Simulation summary

crystal; symmetry; theory; remark; energy of mixing ΔE_mix (reference states: Ag2FeSnSe4 and Ag2FeSnS4, both in space group Pmn21) [meV/atom]
Ag2FeSnSe2S2; Pc; r2SCAN; "not the ground state; doubtful: it includes the strain energy of another functional's geometry"; 0.980